First-principles data

LDA run on zirconium tin sulfide ZrSnS₄ in C2/m finished: formation enthalpy = -1.19 eV atom⁻¹
r2SCAN run on La₂S₂Te in P3̄m1 (remark: without LO-TO splitting) finished: highest optical phonon frequency at Γ = 249 cm^-1
PBEsol run on Ga₆AsSb₅ in Cm, under biaxial strain of +1% in the (001) plane, other dimensions fixed finished: calculated band gap Eg = 0.00 eV
PBEsol run on BiScSb₂Te₆, sheet, ε_biax = +0.5% in plane finished: mean NN distance = 2.943 Å, separation of the outermost nuclei along the surface normal = 7.272 Å, distance from bismuth to the closest atom in its first coordination shell = 2.961 Å, longest Bi–X distance (X = first-shell neighbor) = 3.290 Å